[r2SCAN, with a core hole] LaNiSb (P6_3/mmc): mean Ni 2p3/2 binding energy with a core hole = 852.12 eV, range of the Ni 2p3/2 binding energies over the sites = 0.00 eV
[r2SCAN, with a core hole] half-Heusler MgNiSb: mean Ni 2p3/2 binding energy with a core hole = 852.28 eV, range of the Ni 2p3/2 binding energies over the sites = 0.00 eV